DFT results

LAK on r²SCAN geometries gives an O atom (bonded to 1 Ga and 3 Zn; 2.79 Å from the defect) at an O vacancy holding two H (charge +2; as one H on metal and a hydroxyl; the missing O was bonded to 1 In, 1 Ga and 2 Zn; nearest metals In at 2.0 Å, Zn at 2.2 Å, Zn at 2.4 Å, Ga at 2.6 Å and Zn at 3.5 Å) in amorphous multicomponent oxide with In, Ga and Zn cations in a mole ratio of 1:1:2 (remark: such values missed their lab check; a learned potential made the glass; includes a lasting rearrangement of the glass; the sign means little, as η is near 1) a C_Q (e²qQ/h) of ¹⁷O of -3.14 MHz.
r²SCAN gives an O atom (bonded to 2 In and 1 Ga; 2.77 Å from the defect) at an O vacancy holding two H (charge 0; as two H on metals; the missing O was bonded to 1 In, 1 Ga and 1 Zn; nearest metals Ga at 2.0 Å, Zn at 2.2 Å, In at 2.2 Å, Ga at 3.0 Å and Zn at 3.7 Å) in amorphous InGaZnO4 of low density (4.75 g/cm³) (remark: such values missed their lab check; a learned potential made the glass) a C_Q (e²qQ/h) of ¹⁷O of 4.45 MHz and a η$_{Q}$ of 0.26.